First-principles data

| compound | symmetry | method | enthalpy of formation [eV per atom] |
|---|---|---|---|
| Ge4Rh5Sr2 | Fmmm, no. 69 | DFT (r2SCAN) | -0.76 |
| Y2Rh6BC | Fm-3m | DFT (r2SCAN) | -0.70 |
| Au4GaSr | Cmcm, no. 63 | DFT (r2SCAN) | -0.44 |
| NpS10Th4 | I4/m, no. 87 | DFT (r2SCAN) | -2.22 |
| face-centered cubic Ar | - | r2SCAN+rVV10 | -0.11 |
| B2Ni2Sc | C2/c, no. 15 | DFT (r2SCAN) | -0.58 |
| F6NiZr | Fm-3m, no. 225 | r2SCAN+U | -3.38 |
| I6Li2U | P-31m, no. 162 | r2SCAN+rVV10 | -1.22 |
| Sc6GaAs2 | P-62m | DFT (r2SCAN) | -0.91 |
| Y3ScPd12 | P4/mmm | DFT (r2SCAN) | -0.88 |
| CeCs2F6Rb | P2_1/c, no. 14 | r2SCAN+U | -3.54 |
| Pd6PtSc | P4/mmm, no. 123 | DFT (r2SCAN) | -0.45 |
| HgO12Pu3Rb2 | P-1, no. 2 | r2SCAN+U | -2.16 |
| Sr2Ir3Zn2 | C2/m | DFT (r2SCAN) | -0.27 |
| BaNi3 | R-3m | DFT (r2SCAN) | 0.02 |
| Hf7Sb2As2 | Imm2 | DFT (r2SCAN) | -0.69 |
| CaCu2Hf | P4/mmm, no. 123 | DFT (r2SCAN) | -0.07 |
| CaCrH6Na | F-43m, no. 216 | DFT (r2SCAN) | -0.36 |
| Ir7Mg | Fm-3m, no. 225 | DFT (r2SCAN) | -0.15 |
| LaPtGa2 | Cmcm | DFT (r2SCAN) | -0.97 |
| Fe4ZnAl | Cmcm | DFT (r2SCAN) | -0.10 |
| CdGeO5Pb | C2/c, no. 15 | DFT (r2SCAN) | -1.37 |
| CaP2Pt7Sb2 | I4/mmm, no. 139 | DFT (r2SCAN) | -0.62 |
| Au6InSn | I4/mmm | DFT (r2SCAN) | -0.07 |